Computed values

We ran r²SCAN on PtRuY₂ (space group P4/mmm, tetragonal) and found that its field gradient Vzz (Pt) is 15.1 ×10²¹ V/m² and its field gradient's asymmetry (Pt) is 0.00.
When AuCuF₄ (space group I4/mcm, tetragonal) is calculated with r²SCAN, the field gradient Vzz (Au) is -16.6 ×10²¹ V/m² and the field gradient's asymmetry (Au) is 0.45.
We ran r²SCAN on CrRh2Pt (space group I-4m2) and found that its field gradient Vzz (Pt) is 3.30 ×10²¹ V/m² and its field gradient's asymmetry (Pt) is 0.00.
When Zn₂HgRb₃F₉ (space group P3̄m1, trigonal) is calculated with r²SCAN, the field gradient Vzz (Hg) is -3.74 ×10²¹ V/m², the field gradient's asymmetry (Hg) is 0.00, the quadrupole coupling size (Hg) is 35.0 MHz and the highest NQR line (Hg) is 17.5 MHz.
We ran r²SCAN on V2Ir2Pd (space group P4/mbm) and found that its field gradient Vzz (Ir) is -4.34 ×10²¹ V/m² and its field gradient's asymmetry (Ir) is 0.26.
When Ir₂Ni₂W (space group C2/m, monoclinic) is calculated with r²SCAN, the field gradient Vzz (Ir) is -8.24 ×10²¹ V/m², the field gradient's asymmetry (Ir) is 0.48, the quadrupole coupling size (Ir) is 163 MHz and the highest NQR line (Ir) is 84.3 MHz.
When PbIrCsH₆ (space group P3m1, trigonal) is calculated with r²SCAN, the field gradient Vzz (Ir) is -8.01 ×10²¹ V/m² and the field gradient's asymmetry (Ir) is 0.00.
When PdIrSc₂ (space group P4/mmm, tetragonal) is calculated with r²SCAN, the field gradient Vzz (Ir) is -9.87 ×10²¹ V/m² and the field gradient's asymmetry (Ir) is 0.00.
We ran r²SCAN on Na4IrSbO6 (space group C2) and found that its field gradient Vzz (Ir) is 0.74 ×10²¹ V/m², its field gradient's asymmetry (Ir) is 0.03, its quadrupole coupling size (Ir) is 14.5 MHz and its highest NQR line (Ir) is 7.26 MHz.
We ran r²SCAN on In₅Au₂Sr (space group Immm, orthorhombic) and found that its field gradient Vzz (Au) is -7.85 ×10²¹ V/m² and its field gradient's asymmetry (Au) is 0.71.
We ran r²SCAN on GaPt₄Si (space group P4/mmm, tetragonal) and found that its field gradient Vzz (Pt) is -1.79 ×10²¹ V/m² and its field gradient's asymmetry (Pt) is 0.28.
When Hg₃MgS₄ (space group P4̄3m, cubic) is calculated with r2SCAN+rVV10, the field gradient Vzz (Hg) is 3.94 ×10²¹ V/m², the field gradient's asymmetry (Hg) is 0.00, the quadrupole coupling size (Hg) is 36.8 MHz and the highest NQR line (Hg) is 18.4 MHz.